Simulation summary

[LAK on r2SCAN geometries] In-Ga-Zn oxide (amorphous, 1:2:1 metal atomic ratio), Ga atom (bonded to 4 O; to 5 O without the defect; 2.67 Å from the defect) at interstitial H (charge +1; as a hydroxyl; nearest metals Ga at 2.4 Å, Ga at 2.4 Å, Ga at 2.7 Å, Ga at 2.8 Å and Ga at 3.2 Å) (remark: such values missed their lab check; a learned potential made the glass; includes a lasting rearrangement of the glass; the sign means little, as η is near 1): quadrupole coupling C_Q of ⁷¹Ga = -14.7 MHz
[LAK on r2SCAN geometries] In-Ga-Zn oxide (amorphous, 10:1:1 metal atomic ratio), Ga atom (bonded to 5 O; 3.41 Å from the defect) at interstitial H (charge -1; as H on metal; nearest metals In at 2.0 Å, In at 2.0 Å, In at 2.5 Å, In at 3.0 Å and Zn at 3.1 Å) (remark: such values missed their lab check; a learned potential made the glass; usually not the lowest form at this charge): quadrupole coupling C_Q of ⁷¹Ga = 12.6 MHz